Simulation summary

crystal	symmetry	method	result
Fe3Ni5	Cmmm	r2SCAN	ε′(633 nm) -6.9; ε2 at 633 nm 28
orthorhombic Bi2Y	No. 62	r2SCAN+rVV10	average volume per atom 29.9 Å³ per atom
Ti3Te2	I4/mmm	r2SCAN+rVV10	Bader partial charge averaged over Ti sites 0.70 e; Bader partial charge averaged over Te sites -1.05 e
TiV2Mo	Immm	r2SCAN	shear modulus G 62.7 GPa; tensile modulus 167 GPa; ν 0.33; mass density 6.90 g/cm^3; bulk modulus 164 GPa; universal anisotropy index A^U 0.45